DFT results

According to rev-vdW-DF2, RuH(PF3) on Si-precovered (12.3 Si/nm²) Ru/Si-terminated CsCl-type RuSi(110) (0.97 nm² surface supercell) (remark: the surface itself rearranges) has a nearest surface Si distance from adsorbate Ru of 2.32 Å, a shortest adsorbate-surface Ru-Ru bond length of 2.92 Å, a length of the Ru–P bond in the adsorbed state of 2.15 Å, a longest F-P bond length in the adsorbate of 1.59 Å and a length of the Ru–H bond in the adsorbed state of 1.65 Å.